Simulation summary

gas-phase oxidative addition IrCp + NH3 → IrH(NH2)Cp by CCSD(T)//ωB97X-D3(BJ) (remark: the same calculation in ωB97M-V missed its lab check on activation energies; strong spin-orbit coupling is left out; its basis overbinds saddles with such heavy atoms, so the barrier is probably too low) -> activation enthalpy at 298 K relative to the separated reactants on the triplet surface -82.4 kJ mol⁻¹
the reaction HCOOH* → CHOH* + O* on Rh(111) precovered with 1.9 acac per nm², 1.57 nm² cell, acac: acetylacetonate by rev-vdW-DF2 (remark: the barrier may be too high, as the path starts above the reactants' lowest state) -> oxygen-carbon distance in the activated complex (bond being broken) 2.05 Å, ν‡ (magnitude of the imaginary frequency, fixed slab) 366 cm⁻¹, net atomic Bader charges summed over the adsorbate in the transition state -0.59 e, ZPE difference between transition state and initial state -0.06 eV
single germanium vacancy near the boundary between SiO2 and (001) Si0.5Ge0.5 pseudomorphically strained to silicon, 6.2 Å into the Si0.5Ge0.5 from interface 2, at a site bonded to 2 Ge + 2 Si by HSE06 (remark: one site in one model) -> net magnetic moment (spin only) in charge state -1 1 μB, minimum cross-vacancy Si-Ge distance, q = -1 2.97 Å, largest atomic Hirshfeld spin population, on Si, charge state -1 0.24 μB
gaseous Mn(SiH3)(CO)4, name: tetracarbonyl(silyl)manganese by binary-encounter-Bethe (BEB) theory on Hartree-Fock orbitals with an ωB97M-V threshold (remark: not checked against measurements) -> rate coefficient for ionization by electron impact (Maxwell–Boltzmann distribution, k_BT_e = 2 eV) 4.1e-16 m³/s, rate coefficient for ionization by electron impact (Maxwell–Boltzmann distribution, k_BT_e = 3 eV) 2.9e-15 m³/s, rate coefficient for ionization by electron impact (Maxwell–Boltzmann distribution, k_BT_e = 5 eV) 1.8e-14 m³/s, rate coefficient for ionization by electron impact (Maxwell–Boltzmann distribution, k_BT_e = 10 eV) 1e-13 m³/s